Calculated properties

Task: estimate the r2SCAN result for Zn5SSe3Te [R3m, no. 160].
Answer: lowest optical-branch frequency at the BZ center (negative for an imaginary mode) 35.19 1/cm, average κL at room temperature 10.35 W m-1 K-1, phonon thermal conductivity κph in the plane normal to c at room temperature 11.53 W m-1 K-1 and average lattice thermal conductivity of the isotopically pure crystal at room temperature 10.79 W m-1 K-1

Q: What does PBEsol give for AgInSn [R-3m, no. 166] (on the lattice of AgAuSn)?
A: The density of states N(E) averaged over approximately EF ± 0.2 eV is 0.415 states/eV per atom, the direction-averaged Drude plasma frequency is 7.262 eV, the ab-plane unscreened plasma frequency is 6.963 eV, the unscreened plasma frequency along c is 7.826 eV, the direction-averaged ρλ is 10.32 10⁻¹⁶ Ω m² and the ab-plane ρ × λ is 10.59 10⁻¹⁶ Ω m².

Q: What does PET-OMAD-S (machine-learned potential) give for germanium disulfide [Fdd2, no. 43] (-1.6% uniaxial strain along [010]) (remark: without LO-TO splitting)?
A: The highest Γ-point phonon frequency is 423 1/cm.

Q: What does PBEsol give for AgSbO2 [C2/c, no. 15] (on the lattice of NaSbO2)?
A: The lowest optical-branch frequency at the BZ center (negative for an imaginary mode) is 36.15 1/cm.

Task: estimate the CAM-B3LYP result for CdHgZn5Te7 [R3m, no. 160].
Answer: mean atomic volume 30.8 A^3/atom

Task: estimate the PBEsol result for Ba2AuN [R3m, no. 160].
Answer: isotropic shear modulus μ (Hill approximation) 16.69 GPa, E_Hill 44.18 GPa, elastic stiffness constant C11 55.11 GPa, elastic stiffness constant C12 33.92 GPa and elastic stiffness constant C13 29.69 GPa

Q: What does PBEsol give for Mn3Ge [I4/mmm, no. 139] (+1% biaxial strain in the (100) plane, other dimensions held) (remark: not the ground state)?
A: The nearest-neighbor distance averaged over all atoms is 2.520 Å, the minimum first-shell distance around Mn is 2.519 Å and the distance from manganese to the furthest atom in its first coordination sphere is 2.606 Å.

Task: estimate the r2SCAN result for Li2BeSiTe4 [I-4, no. 82].
Answer: harmonic mean of the directional hole effective masses 0.385 mₑ

Task: estimate the PBEsol result for IrGe2 [Pnnm, no. 58].
Answer: density of states N(E) averaged over approximately EF ± 0.2 eV 0.420 states/eV per atom, isotropic shear modulus μ (Hill approximation) 70.69 GPa, E_Hill 183.9 GPa, direction-averaged Drude plasma frequency 4.943 eV, direction-averaged ρλ 13.20 10⁻¹⁶ Ω m² and Poisson's ratio (Voigt–Reuss–Hill average) 0.301

Task: estimate the rev-vdW-DF2 result for TaSiAs [P4/nmm, no. 129].
Answer: density of states N(E) averaged over approximately EF ± 0.2 eV 0.256 states/eV per atom

Task: estimate the PBEsol result for silica [I-42d, no. 122] (+1% uniaxial strain along [110]).
Answer: static dielectric constant κ 3.9
Experiment gives unstrained SiO2 (phase not stated) a static permittivity of 4 (298 K).

Task: estimate the vdW-DF2 result for TiAl3-type Pd3In (at 5 GPa) (remark: without LO-TO splitting).
Answer: highest Γ-point phonon frequency 181 1/cm